First-principles data

Task: estimate the r2SCAN meta-GGA result for Ca<sub>3</sub>Rh<sub>2</sub>Ga<sub>3</sub> (Pnma).
Answer: formation energy -0.69 eV per atom